First-principles data

When Tb4OsBr4 [C2/c, monoclinic] is calculated with r2SCAN+rVV10, the osmium electric field gradient (V_zz) is 18.6 ×10²¹ V/m², the EFG asymmetry parameter η at the Os site is 0.02, the Os quadrupolar coupling constant C_Q (absolute value) is 388 MHz and the highest nuclear quadrupole resonance frequency of osmium is 194 MHz.
We ran r²SCAN on La5PtZn4 [P4/mmm, tetragonal] and found that its platinum electric field gradient (V_zz) is -6.14 ×10²¹ V/m² and its EFG asymmetry parameter η at the Pt site is 0.00.
When FrIrF6 [C2/m] is calculated with r²SCAN, the iridium electric field gradient (V_zz) is 45.5 ×10²¹ V/m², the EFG asymmetry parameter η at the Ir site is 0.08, the Ir quadrupolar coupling constant C_Q (absolute value) is 898 MHz and the highest nuclear quadrupole resonance frequency of iridium is 449 MHz.
We ran r²SCAN on BaAuZn [Immm, orthorhombic] and found that its gold electric field gradient (V_zz) is 25.9 ×10²¹ V/m² and its EFG asymmetry parameter η at the Au site is 0.34.
We ran r²SCAN on Sc3PtSi3 [Pnma, orthorhombic] and found that its platinum electric field gradient (V_zz) is 6.80 ×10²¹ V/m² and its EFG asymmetry parameter η at the Pt site is 0.40.
We ran r²SCAN on Y2AuGa7 [P4mm] and found that its gold electric field gradient (V_zz) is -4.11 ×10²¹ V/m², its EFG asymmetry parameter η at the Au site is 0.00, its Au quadrupolar coupling constant C_Q (absolute value) is 54.4 MHz and its highest nuclear quadrupole resonance frequency of gold is 27.2 MHz.
We ran r2SCAN+rVV10 on Cs2HgPtCl6 [I4/mmm] and found that its mercury electric field gradient (V_zz) is -51.1 ×10²¹ V/m², its EFG asymmetry parameter η at the Hg site is 0.00, its Hg quadrupolar coupling constant C_Q (absolute value) is 479 MHz and its highest nuclear quadrupole resonance frequency of mercury is 239 MHz.
We ran r²SCAN on Ba3OsN3 [P63/m] and found that its osmium electric field gradient (V_zz) is 31.1 ×10²¹ V/m² and its EFG asymmetry parameter η at the Os site is 0.00.
When VPtGa [P21/m] is calculated with r²SCAN, the platinum electric field gradient (V_zz) is -21.5 ×10²¹ V/m² and the EFG asymmetry parameter η at the Pt site is 0.06.
When YPtSn4 [Cmcm, orthorhombic] is calculated with r²SCAN, the platinum electric field gradient (V_zz) is 4.85 ×10²¹ V/m² and the EFG asymmetry parameter η at the Pt site is 0.96.
When LaPt2AuSi [P4/nmm] is calculated with r²SCAN, the gold electric field gradient (V_zz) is 5.45 ×10²¹ V/m² and the EFG asymmetry parameter η at the Au site is 0.00.
When TmPt2B [P6222, hexagonal] is calculated with r²SCAN, the platinum electric field gradient (V_zz) is 17.3 ×10²¹ V/m², the EFG asymmetry parameter η at the Pt site is 0.34 and the EFG asymmetry parameter η at the B site is 0.20.
When Li2IrPtCd2In2 [P-4m2] is calculated with r²SCAN, the iridium electric field gradient (V_zz) is -1.23 ×10²¹ V/m², the EFG asymmetry parameter η at the Ir site is 0.00, the Ir quadrupolar coupling constant C_Q (absolute value) is 24.3 MHz, the highest nuclear quadrupole resonance frequency of iridium is 12.2 MHz, the platinum electric field gradient (V_zz) is 2.32 ×10²¹ V/m² and the EFG asymmetry parameter η at the Pt site is 0.00.
We ran r²SCAN on VMoIrPt [Pmmm, orthorhombic] and found that its platinum electric field gradient (V_zz) is 2.44 ×10²¹ V/m² and its EFG asymmetry parameter η at the Pt site is 0.73.
When Ti3Ir2Cu [Cmmm, orthorhombic] is calculated with r²SCAN, the iridium electric field gradient (V_zz) is -1.36 ×10²¹ V/m², the EFG asymmetry parameter η at the Ir site is 0.61, the Ir quadrupolar coupling constant C_Q (absolute value) is 26.8 MHz and the highest nuclear quadrupole resonance frequency of iridium is 14.2 MHz.
We ran r²SCAN on Nb2RuAu [I4/mmm, tetragonal] and found that its niobium electric field gradient (V_zz) is 0.37 ×10²¹ V/m², its Nb quadrupolar coupling constant C_Q (absolute value) is 2.88 MHz and its highest nuclear quadrupole resonance frequency of niobium is 0.480 MHz.
We ran r²SCAN on Sr2Ca6RhAg [Fm-3m, cubic] and found that its silver electric field gradient (V_zz) is 0.00 ×10²¹ V/m².
We ran r²SCAN on Mg3Ir4Si [I4/mmm, tetragonal] and found that its iridium electric field gradient (V_zz) is -3.57 ×10²¹ V/m², its EFG asymmetry parameter η at the Ir site is 0.41, its Ir quadrupolar coupling constant C_Q (absolute value) is 70.3 MHz and its highest nuclear quadrupole resonance frequency of iridium is 36.1 MHz.
When NaHgPO4 [Cmcm, orthorhombic] is calculated with r²SCAN, the mercury electric field gradient (V_zz) is -44.5 ×10²¹ V/m² and the EFG asymmetry parameter η at the Hg site is 0.46.
We ran r²SCAN on Ca2IrZn6 [P-3m1] and found that its iridium electric field gradient (V_zz) is -0.80 ×10²¹ V/m² and its EFG asymmetry parameter η at the Ir site is 0.00.
We ran r²SCAN on SrLaPt2 [P4/mmm] and found that its platinum electric field gradient (V_zz) is -5.03 ×10²¹ V/m².
When Y2AuGa [P4/mmm] is calculated with r²SCAN, the gold electric field gradient (V_zz) is 1.96 ×10²¹ V/m², the EFG asymmetry parameter η at the Au site is 0.00, the Au quadrupolar coupling constant C_Q (absolute value) is 25.9 MHz and the highest nuclear quadrupole resonance frequency of gold is 12.9 MHz.
When AuTi4N3 [P63/mmc, hexagonal] is calculated with r²SCAN, the gold electric field gradient (V_zz) is -33.5 ×10²¹ V/m², the EFG asymmetry parameter η at the Au site is 0.00, the Au quadrupolar coupling constant C_Q (absolute value) is 443 MHz and the highest nuclear quadrupole resonance frequency of gold is 221 MHz.
We ran r²SCAN on CuIrSiS4 [Imma] and found that its iridium electric field gradient (V_zz) is -8.53 ×10²¹ V/m², its EFG asymmetry parameter η at the Ir site is 0.52, its Ir quadrupolar coupling constant C_Q (absolute value) is 168 MHz and its highest nuclear quadrupole resonance frequency of iridium is 87.9 MHz.
When BaAgAu2Ga [I-4m2, tetragonal] is calculated with r²SCAN, the gold electric field gradient (V_zz) is -15.9 ×10²¹ V/m², the EFG asymmetry parameter η at the Au site is 0.50, the Au quadrupolar coupling constant C_Q (absolute value) is 210 MHz and the highest nuclear quadrupole resonance frequency of gold is 109 MHz.
When MnPt6In [Fm-3m, cubic] is calculated with r²SCAN, the platinum electric field gradient (V_zz) is -7.29 ×10²¹ V/m² and the EFG asymmetry parameter η at the Pt site is 0.24.
We ran r²SCAN on CaIrGaAl3 [Pmma, orthorhombic] and found that its iridium electric field gradient (V_zz) is 6.86 ×10²¹ V/m² and its EFG asymmetry parameter η at the Ir site is 0.53.
We ran r²SCAN on Ti12Nb6Ir [R-3] and found that its iridium electric field gradient (V_zz) is -3.20 ×10²¹ V/m² and its EFG asymmetry parameter η at the Ir site is 0.00.
When MnRh2Ir [P4/mmm, tetragonal] is calculated with r²SCAN, the iridium electric field gradient (V_zz) is -3.88 ×10²¹ V/m², the EFG asymmetry parameter η at the Ir site is 0.00, the Ir quadrupolar coupling constant C_Q (absolute value) is 76.5 MHz and the highest nuclear quadrupole resonance frequency of iridium is 38.2 MHz.
When RbOsO3 [P63/mmc, hexagonal] is calculated with r²SCAN, the osmium electric field gradient (V_zz) is -12.6 ×10²¹ V/m² and the EFG asymmetry parameter η at the Os site is 0.00.
When TaNbAuZn [Cmm2, orthorhombic] is calculated with r²SCAN, the gold electric field gradient (V_zz) is 5.95 ×10²¹ V/m², the EFG asymmetry parameter η at the Au site is 0.72, the Au quadrupolar coupling constant C_Q (absolute value) is 78.7 MHz and the highest nuclear quadrupole resonance frequency of gold is 42.6 MHz.
When Cu4AuZn [P6/mmm, hexagonal] is calculated with r²SCAN, the gold electric field gradient (V_zz) is -7.97 ×10²¹ V/m² and the EFG asymmetry parameter η at the Au site is 0.00.